* monoclinic Ti2PdIn (P2_1/m): r²SCAN per-atom electron population of the occupied Ti(3d) states 2.9, titanium 3d band centre (filled states only, Fermi level at zero) -1.51 eV, per-atom electron population of the occupied Pd(4d) states 9.2, palladium 4d band centre (filled states only, Fermi level at zero) -3.45 eV, per-atom electron population of the occupied In(5s) states 1.2, indium 5s band centre (filled states only, Fermi level at zero) -6.23 eV